Within DFT-LDA, the Al_Ge defect (4-fold site) in rhombohedral ordered Sn1.5Ge1.5N4 (R-3m) (1 in every 6 substituted) (remark: doubtful) is found to have a net spin moment of the cell of 0.000 μB and a largest spin moment on one atom of 0.000 μB.

The As_O defect (next to 6 Mg) in tetragonal magnesium cadmium zinc oxide (Mg6CdZnO8) (P4/mmm) (1 in every 16 substituted) was studied in DFT (PBEsol), where its net spin moment of the cell equals 0.988 μB and its largest spin moment on one atom equals 0.259 μB.

Within DFT (PBE), a neutral O vacancy (5-fold site) in BaTiO3 (Cmm2) (under +2.4% of biaxial strain in the (110) plane, 40-atom cell) (remark: doubtful: the moment doesn't fit the electron count, so bands are partly filled on this k-mesh) is found to have a net spin moment of the cell of 1.77 μB and a largest spin moment on one atom of 0.253 μB.

The In_Sn defect (site 2 of 3) in monoclinic Ge2Sn3SiN8 (Pm) (1 in every 6 substituted) was studied in r2SCAN meta-GGA (remark: doubtful), where its net spin moment of the cell equals 0.997 μB.